Calculated properties

* rhombohedral dichromium tritelluride [R-3], neutral Cr vacancy (8-fold site), 30 atoms per supercell: LDA mean radial displacement of the defect's first coordination shell (positive outward) -0.006 Å, max. displacement of host atoms 0.073 Å
* HgZnSSe [P3m1], (11-20) surface, 8.1 Å film: PBEsol surface formation energy 0.20 J m-2
* rock salt hafnium mononitride(110) surface [Fm-3m], 4.8 Å thin film: PBE surface formation energy 2.74 J m-2
* monoclinic NiCu2Au [P2/m]: PET-OMat-S (machine-learned potential) transverse elastic wave velocity in the polycrystal 2.008 km s⁻¹, Debye temperature from elastic wave velocities 284.8 K
* monoclinic In2Ga2MgCdO8 [Pm]: SCAN (remark: doubtful: it includes the strain energy of another functional's geometry) enthalpy of formation -2.01 eV per atom
* RbBSe3 [P21/c], (010) surface, 18.4 Å film: MS2 valence band maximum below the vacuum level 3.99 eV
* trigonal Ga3AlN4(11-20) surface [P3m1], 4.8 Å thin film: PBE computed energy gap 1.33 eV; vs measured: Al0.25Ga0.75N (alloy): optical gap 4.2 eV (film, nanostructure, 10 K, approximate absorption edge, waveguide layer in GaN quantum dot heterostructure, photoluminescence excitation)
* orthorhombic MgCdZn2O4(010) surface [Amm2], 4.0 Å thin film: PET-MAD-S 1.6 (machine-learned potential) surface formation energy 2.91 J m-2
* cubic Li3TlTe3 [Pm-3m]: PET-MAD-S 1.6 (machine-learned potential) cell volume per atom 30.9 A^3/atom
* orthorhombic ZrMoIr2Si2(010) surface [Pmc21], 7.2 Å thin film: r2SCAN+rVV10 DOS within ~0.2 eV of E_F 0.779 states/eV per atom
* monoclinic Na5Cl3Br2(100) surface [C2/m], 9.1 Å thin film: PBEsol surface formation energy 0.22 J m-2
* orthorhombic hafnium dioxide(001) surface [Pbca], 5.0 Å thin film: MS2 electron affinity χ 4.00 eV; vs measured: HfO2 (phase not stated): electron affinity 2.5 eV
* Ni3RuGeSi [Pmn21]: PBEsol computed energy gap 0.00 eV
* hexagonal TiCoSi(10-10) surface [P-62m], 20.9 Å thin film: PBE DOS within ~0.2 eV of E_F 0.878 states/eV per atom
* cubic TaFe3 [Fm-3m]: WC DOS within ~0.4 eV of E_F 0.610 states/eV per atom, spin polarization P close to the Fermi level -1.93 %, largest local magnetic moment (spin contribution) 2.557 Bohr magnetons
* rhombohedral Zr2CN [R-3m], P incorporated on the N sublattice, 1/7 substitution: PBEsol a-axis lattice constant 3.300 Å, unit-cell parameter c 16.19 Å, doped-site bond distance d_avg, averaged over the 6 nearest neighbours 2.464 Å, atomic volume change ΔΩ/Ω_0 3.460 %